Compound	Symmetry	Case	Theory	Remark	Work function [eV]
ScAl<sub>3</sub>	Pm-3m	free-standing 1.42 nm thick (111) film, 6 atomic layers	r2SCAN	this method missed its lab check on elements' work functions	4.38